First-principles data

ωB97X-D3(BJ) predicts that the initial complex of Ni(CH2CHCH2)2 with Ga(CH3)3 on the gas-phase ligand-exchange pathway to Ni(CH2CHCH2)(CH3) + Ga(CH2CHCH2)(CH3)2 (2S+1 = 1) has a Ni-C distance (bond that the reaction breaks) of 1.99 Å, a Ni-C Mayer bond order (bond that the reaction breaks) of 1.80, a Ga-C distance (bond that the reaction breaks) of 1.99 Å, a Ga-C Mayer bond order (bond that the reaction breaks) of 1.03, a Ni-C distance (bond that the reaction forms) of 3.05 Å and a Ni-C Mayer bond order (bond that the reaction forms) of 0.04.

ωB97X-D3(BJ) predicts that the product complex for the gas-phase ligand-exchange reaction Ni(CH2CHCH2)2 + GeH4 → NiH(CH2CHCH2) + GeH3CH2CHCH2 (2S+1 = 1) has a Ni-C distance (bond that the reaction breaks) of 2.00 Å, a Ni-C Mayer bond order (bond that the reaction breaks) of 1.13, a Ge-H distance (bond that the reaction breaks) of 2.79 Å, a Ge-H Mayer bond order (bond that the reaction breaks) of 0.03, a Ni-H distance (bond that the reaction forms) of 1.46 Å and a Ni-H Mayer bond order (bond that the reaction forms) of 0.70.